DFT results

amorphous In-Ga-O with In:Ga = 3:1, In atom (bonded to 5 O at 2.10 to 2.17 Å), pristine structure from quench run 4 by LAK on r²SCAN geometries (remark: such values missed their lab check, which had only other elements; a learned potential made the glass) => quadrupole coupling C_Q of ¹¹⁵In 184 MHz
adsorbed HCl on Mo(110) with preadsorbed Cl at 8.0 atoms/nm², surface cell area 1.12 nm² by optB88-vdW//rev-vdW-DF2 (remark: the same calculation in rev-vdW-DF2 missed its lab check on clean surfaces; an adsorbed state may be short-lived; it binds differently on the clean surface) => change in adsorption energy from the clean surface (positive if weaker) 0.14 eV
gas-phase dissociative ionization e⁻ + SiEt2 → SiEt + C2H5⁺ + 2 e⁻ by B2GP-PLYP-D3(BJ)//ωB97X-D3(BJ) (remark: not checked against measurements) => thermochemical threshold energy at 0 K 10.98 eV
non-crystalline SiO2 with 4.1 surface OH groups per square nanometer, tetrakis(dimethylamido)hafnium adsorbed on a full inhibitor layer of trimethoxy(propyl)silane (bound by Si(nPr)(OMe)3 + H* → SiC5H13O2* + CH4O; 2.8 per nm²), 1.45 nm² supercell by transition-state theory on optB88-vdW//r²SCAN+rVV10 (remark: not checked against measurements; one patch of a glass that a learned potential made; the slab has a lower form; with estimated vibrations) => log10 of the rate constant of molecular desorption in s⁻¹ (150 °C) 9.2, log10 of the rate constant of molecular desorption in s⁻¹ (250 °C) 11.1, log10 of the rate constant of molecular desorption in s⁻¹ (350 °C) 12.4
O-covered Ir(111) (0.25 ML, fcc sites, 2×2), C atom (in C10H9Ru; bonded to H, 2 C and Ru; one of 9 alike) of the adsorbed product of the step RuCp2 → C10H9Ru* + H* (RuCp2 dissociates at a C-H bond of a ring), coverage = 0.98/nm2 by r²SCAN ΔSCF on r²SCAN+rVV10 geometries (remark: not checked against measurements; the product may have lower forms) => core-level C 1s binding-energy shift (relative to C bonded to H, 2 C and Ru in gaseous RuCp2, after adding the adsorbate-free surface's work function) -0.08 eV, initial-state part of the C 1s shift (relative to C bonded to H, 2 C and Ru in gaseous RuCp2, after adding the adsorbate-free surface's work function) 1.72 eV, final-state (screening) part of the C 1s shift (relative to C bonded to H, 2 C and Ru in gaseous RuCp2, after adding the adsorbate-free surface's work function) -1.80 eV
breakdown of Ru(CO)3 already adsorbed on ruthenium (10-11) into Ru(CO)2* and CO* by harmonic transition-state theory on optB88-vdW//rev-vdW-DF2 (remark: the same calculation in rev-vdW-DF2 missed its lab check on barriers; a ligand is bound by another atom than usual; the barrier may be too low, as DFT didn't follow the whole path; an earlier saddle may be higher) => log10 of the forward rate constant in s⁻¹ (200 °C) 13.0, log10 of the forward rate constant in s⁻¹ (300 °C) 13.1, log10 of the forward rate constant in s⁻¹ (400 °C) 13.1
Si_Zn with added H near the a-Al2O3/a-InGaZn4O7 interface, 2.6 Å into the a-InGaZn4O7 from interface 1 by HISS (remark: one site in one model; shallow levels aren't counted; includes a wider rearrangement of the stack) => stable charge with the Fermi level at the VBM of amorphous InGaZn4O7 3 e, stable charge with the Fermi level at the CBM of amorphous InGaZn4O7 1 e
Ca2MgPd2 in Immm, no. 71 by GGA-PBEsol (remark: not checked against measurements) => Fermi surface area summed over both spins 21.4 Å⁻², mean Fermi velocity 7.25 ×10⁵ m/s, density of states at the Fermi level 0.434 states/(eV atom)
amorphous multicomponent oxide with In, Ga and Zn cations in a mole ratio of 5:1:6, O atom (neighbours Ga at 1.86 Å (which has 4 O), Zn at 1.99 Å (4 O), Zn at 1.99 Å (4 O), In at 2.24 Å (6 O)), undefected host, quenched structure no. 3, broadening width 1 eV, energies corrected to reproduce the experimental peak in ZnO by r²SCAN with half a core hole (remark: not checked against measurements; a learned potential made the glass) => peak cross-section of the O K-edge absorption (1st of 4 peaks) 0.92 Mb, peak cross-section of the O K-edge absorption (2nd of 4 peaks) 1.16 Mb, peak cross-section of the O K-edge absorption (3rd of 4 peaks) 0.49 Mb, peak cross-section of the O K-edge absorption (4th of 4 peaks) 0.51 Mb
AlMe2(OiPr) adsorbed on fluorinated monoclinic HfO2(001), with 7.6 bridging F per nm², coverage 0.95 × 10¹⁴ cm⁻², molecular state by rev-vdW-DF2//r²SCAN+rVV10 (remark: not checked against measurements; one of several forms of this termination; counts from the monomer, though the vapour can be largely dimers; the surface is metastable, as it has a lower form) => adsorption energy (negative if bound) -2.52 eV
initially unpassivated, dimerized germanium (100) in the buckled p(2×2) structure, after adsorbing 9.4 nitrogen atoms per nm², 1.28 nm² surface cell by r²SCAN+rVV10 (remark: a rebuilt layer, which a real surface needn't reach) => number of broken back bonds in the cell 21
amorphous-like RuO2 layer on Ru(0001) with 3.8 surface OH per nm² (modelling Ru's native oxide), tricarbonyl(trimethylenemethane)ruthenium adsorbed, 1.57 nm² supercell by transition-state theory on optB88-vdW//r²SCAN+rVV10 (remark: not checked against measurements; includes a change of the surface's moments; its electronic state is in doubt; one patch of a glass that a learned potential made; the adsorbed molecule has a nearly broken bond) => Arrhenius activation energy of molecular desorption (250 °C) 0.70 eV, log10 of the rate constant of molecular desorption in s⁻¹ (150 °C) 11.3, log10 of the rate constant of molecular desorption in s⁻¹ (250 °C) 12.9
IGZO (ZnInGaO4) in R3m, no. 160, substitutional hydrogen impurity at the oxygen site, 3a site, nearest neighbours 1 Ga + 3 Zn, d_avg = 1.98 Å by HSE (remark: a further charge may be stable; this method missed its lab check) => highest stable charge 1 e, lowest stable charge 0.00 e
OH⁺ + SnF(OH) + 2e⁻ fragmentation channel of gas-phase SnF(OH)2 under electron impact by PBE0-D3(BJ)//ωB97X-D3(BJ) (remark: not checked against measurements) => thermochemical threshold energy at 0 K 14.62 eV
amorphous multicomponent oxide with In, Ga and Zn cations in a mole ratio of 4:2:3, O atom (bonded to 2 In, 1 Ga and 1 Zn; to 1 In, 1 Ga and 1 Zn without the defect; 2.92 Å from the defect) at interstitial H (charge +1; as a hydroxyl; nearest metals Zn at 2.3 Å, In at 2.6 Å, In at 2.6 Å, Zn at 2.6 Å and In at 3.0 Å) by r²SCAN (remark: not checked against measurements; a learned potential made the glass; the structure isn't a minimum in HSE06; includes a lasting rearrangement of the glass; without the cell's charged background, about 0.2 eV higher per unit of positive charge; with the core hole its sign may differ) => initial-state O 1s binding-energy shift (relative to its element's mean in the defect-free film) 0.60 eV, initial-state O 1s binding-energy shift (relative to the same atom without the defect) 0.16 eV
gaseous CaCl2, name: calcium dichloride by ωB97M-V//ωB97X-D3(BJ) => change in the cation's energy on relaxing from the neutral's geometry -1.19 eV, change in the anion's energy on relaxing from the neutral's geometry -0.22 eV
NiSi in Pnma, free-standing 1.17 nm thick (010) film, 7 atomic layers, with 3.5 F atoms/nm² adsorbed in an ordered layer on the top face by PBEsol on rescaled r²SCAN geometries => density of states at the Fermi level (per atom of the conductor) 0.324 states/(eV atom)
the gas-phase reaction YCp2(vinyl) → YCp2 + vinyl by CCSD(T)//PBE0-D3(BJ) (remark: not checked against measurements; the program warned about an electronic state) => bond dissociation enthalpy at 298 K 345.9 kJ/mol
non-crystalline Al2O3 with 7.2 surface OH groups per square nanometer, tetrakis(dimethylamido)hafnium adsorbed on a full inhibitor layer of butylphosphonic acid (bound by BuPO3H2 + OH* → PC4H10O3* + H2O; 5.4 per nm²), 1.11 nm² supercell by r²SCAN+rVV10 (remark: not checked against measurements; one patch of a glass that a learned potential made; the reference layer relaxed to a lower form; the slab has a lower form) => molecular adsorption energy (negative if bound) -0.67 eV
gas-phase reaction HfCl4 + Si(OH)2(OSiH3)2 → Hf(OSi(OH)(OSiH3)2)Cl3 + HCl, second reactant: a molecular model of a geminal silanol; surface modeled: silica by PBE0-D3(BJ)//ωB97X-D3(BJ) (remark: not checked against measurements; the saddle lies below the separated products; another of the model's groups binds in the highest saddle, which may lie too low) => activation enthalpy at 298 K (from separated reactants, singlet path) -26.1 kJ/mol
aqueous oxidation of the Si-H bond of Si(NH2)3-H (a cluster model of hydrogen-rich nitride or polysilazane) by peracetic acid, 3 additional explicit water molecules, 1 M etchant, stepwise oxidation by ωB97M-V/C-PCM//B3LYP-D4 (remark: this method missed its lab check; the change with temperature is unreliable; probably overstates the barrier, as another protonated group would leave first) => log10 of the Eyring rate per bond in s⁻¹ (80 °C, 1 mol/L of etchant) 4.0
Si3Ge (space group P-4m2) in which Al replaces 6.25% of the Ge atoms (7.5×10²⁰ cm⁻³), periodically doped ordered alloy, neutral impurities, r2SCAN cell parameters from before doping, excluding SOC by LAK on r²SCAN geometries (remark: not checked against measurements) => band velocity relative to the undoped band's (corrected for the array's band folding, at the Fermi surface) 0.98, spectral weight kept by the unfolded band (at the Fermi surface) 91 %, share of the band on Al (at the Fermi surface) 3.4 %, share of the band on the replaced atom before doping (at the Fermi surface) 2.1 %
cubic boron monoarsenide, interstitial titanium atom, Δμi = 0 for all elements, relative to the elemental phases by rev-vdW-DF2 with HSE06 band edges (remark: a lower state may be missing; not checked against measurements) => formation energy with Fermi level in mid gap 3.75 eV, most stable charge with Fermi level in mid gap 1 e
reaction Al(CH3CH(CH2)CH3)3* + Co(tmeda)Cl2* → Al(CH3CH(CH2)CH3)3Cl* + Co(tmeda)Cl* on Al/Co-terminated CoAl(110), tmeda: tetramethylethylenediamine by harmonic transition-state theory on optB88-vdW//rev-vdW-DF2 (remark: the same calculation in rev-vdW-DF2 missed its lab check on barriers; only an estimate, as no saddle converged) => log10 of the forward rate constant in s⁻¹ (200 °C, per site at unit coverages) 8.3, log10 of the forward rate constant in s⁻¹ (300 °C, per site at unit coverages) 8.4, log10 of the forward rate constant in s⁻¹ (400 °C, per site at unit coverages) 8.5, log10 of the backward rate constant in s⁻¹ (300 °C, per site at unit coverages) 3.6
gas-phase reaction B(NMe2)(OiPr)2 → B(OiPr)2 + NMe2 by r²SCAN-D4//PBE0-D3(BJ) (remark: not checked against measurements) => bond dissociation enthalpy at 298 K 435.7 kJ/mol
bare Si(100), with buckled dimers (p(2×2)), Cl atom (bonded to Si of the surface; one of 2 alike) of reacted Cl2 (split into 2 × Cl (on Si)), coverage 0.85 per nm² by r²SCAN+rVV10 (remark: other products may be lower) => bond length Cl-Si (to the surface) 2.07 Å, height above the adsorbate-free surface's top heavy atom 1.6 Å
sixfold-coordinated site on the α-AlF3 (01-12) surface, ligand transfer F* + BCl3 → Cl* + BFCl2, which hands Cl to a top Al atom (originally bonded to 6 F; already with 2 Cl in place of as many F), 1.92 nm² surface cell by ωB97M-V//r²SCAN+rVV10 (remark: not checked against measurements; the product has a lower form) => reaction energy (from the separated reactants to the separated products) 2.16 eV, desorption energy of the gaseous product 0.63 eV
gaseous MoCpCl(CO)2, name: dicarbonylchloro(cyclopentadienyl)molybdenum by ωB97M-V//ωB97X-D3(BJ) (remark: not checked against measurements; a ground state's spin is unsure) => vertical ionization energy 7.44 eV, adiabatic ionization energy 7.02 eV, vertical electron affinity 1.77 eV, adiabatic electron affinity 2.12 eV
the gas-phase dissociation SiF2(SH)⁺ → SiF(SH)⁺ + F by ωB97M-V//ωB97X-D3(BJ) (remark: not checked against measurements) => dissociation energy at 0 K 6.08 eV
fluorinated m-ZrO2(-111), F areal density 18.0 × 10¹⁴ cm⁻², reaction ZrI4* → Zr vacancy + ZrI4(g) at a top Zr atom (originally bonded to already come out onto the surface, 6.4 Å from its site, and has 6 F), 1.33 nm² cell of a rebuilt version of the surface by rev-vdW-DF2//r²SCAN+rVV10 (remark: not checked against measurements; a state may be metastable; includes a rearrangement of the surface; the surface has many rebuilt forms, and lower ones may exist; the surface is metastable, as it has a lower form) => desorption energy of the etch product 1.66 eV
niobium disilicide (NbSi2) in P6_222, no. 180, niobium interstitial by r²SCAN (remark: not checked against measurements) => migration volume (along c) 1.3 Å³, Vineyard attempt frequency (along c) 100 THz, magnitude of the saddle's imaginary frequency (along c) 1.9 THz
amorphous In-Ga-O with In:Ga = 1:5, O atom (bonded to 3 Ga; 3.36 Å from the defect) at interstitial H (charge +1; as a hydroxyl; nearest metals Ga at 2.4 Å, Ga at 2.6 Å, In at 2.7 Å, Ga at 2.9 Å and Ga at 3.6 Å) by LAK on r²SCAN geometries (remark: such values missed their lab check; a learned potential made the glass) => quadrupole coupling C_Q of ¹⁷O 4.38 MHz